interstitially incorporated C close to where the Al2O3 film meets the 4H-SiC(0001) substrate (C-face 4H-SiC(000-1)/Al2O3 interface 2, 5.4 Å on the 4H-SiC side, 1 C + 2 Si coordination for charge +2, 4 Si coordination for charge -2) was studied in HSE06 (remark: one site in one model; its depth differs with its charge; this method missed its lab check), where its isotropic C-13 hyperfine coupling of the atom with the most spin (charge state -1) equals 37.0 MHz. Within HSE06, O on P's site next to Si on In's site in zinc-blende InP in F-43m (in its lowest form at each charge) is found to have a change in formation energy at a hydrostatic volume change of -1.5% (charge +2, Fermi level at the valence band top) of -78 meV, a change in formation energy at a hydrostatic volume change of +1.5% (charge +2, Fermi level at the valence band top) of 64 meV, a change in formation energy at -2% biaxial strain in the (001) plane in the most favourable orientation (charge +2, Fermi level at the valence band top) of -99 meV, a change in formation energy at +2% biaxial strain in the (001) plane in the most favourable orientation (charge +2, Fermi level at the valence band top) of 249 meV, a change in formation energy at -1% strain under uniaxial stress along [110] in the most favourable orientation (charge +2, Fermi level at the valence band top) of 10 meV and a change in formation energy at +1% strain under uniaxial stress along [110] in the most favourable orientation (charge +2, Fermi level at the valence band top) of 47 meV. Within HSE06-D3(BJ)//r²SCAN+rVV10, the reaction I* + H* → HI(g) (recombinative desorption) at two bonded surface atoms (Si-I and Ge-H) on otherwise H-terminated Si(110) (calculated in a cell of 1.25 square nanometers) (remark: r2SCAN+rVV10 missed its lab check on barriers; the saddle may be that of another motion) is found to have an activation barrier of 2.52 eV, a reverse barrier (from the adsorbed products) of 0.06 eV and an overall barrier (largest rise from any state to a later one, desorption included) of 2.85 eV. A Ga atom (neighbours O at 1.85, 1.96, 2.03 and 2.04 Å; H at 1.75 Å; nearest metal Ga at 2.94 Å; 1.75 Å from the defect) at an O vacancy holding two H (charge +2; as one H on metal and a hydroxyl; the missing O was bonded to 1 In and 2 Ga; nearest metals Ga at 1.9 Å, In at 2.2 Å, Ga at 2.5 Å, Ga at 2.8 Å and Ga at 3.6 Å) in amorphous In-Ga oxide (In:Ga = 1:2) was studied in HSE06 ΔSCF on r²SCAN geometries (remark: not checked against measurements; a learned potential made the glass; without the cell's charged background, about 0.2 eV higher per unit of positive charge), where its core-level Ga 2p binding-energy shift (relative to its element's mean in the defect-free film) equals 0.32 eV.